First-principles data

Compound  Functional  Interlayer adhesion energy [meV Å⁻²]  Vertical distance between the layers [Å]  Interface dipole [eV]
2D heterostructure GaS/SbI3  r2SCAN+rVV10  10.5  3.62  0.00399